Calculated properties

FeCsF6 (R-3, #148) by PBEsol => directional harmonic mean hole mass ⟨1/m_h*⟩⁻¹ 5.511 m₀, shear modulus (VRH average) 6.06 GPa, modulus of elasticity (Hill average) 15.76 GPa, C11 24.22 GPa, C12 7.80 GPa, C13 5.38 GPa
Sc2ZnO (R-3m, #166) by PBEsol (remark: without LO-TO splitting) => highest-frequency Γ mode without LO–TO splitting 417 1/cm
Pb2GeO4 (I4/mmm) by BEEF-vdW => photon energy at which the absorption coefficient reaches 10 μm⁻¹ 2.707 eV, reflectivity at 589 nm 24.00 %, refractive index n (λ = 589 nm) 2.921, extinction coefficient κ (λ = 589 nm) 0.000, refractive index n (λ = 193 nm) 2.309, extinction coefficient κ (λ = 193 nm) 2.099
Tl6Co5Mn (Cmmm, #65), +1% biaxial strain in the (001) plane by PBEsol => calculated band-gap energy 0.00 eV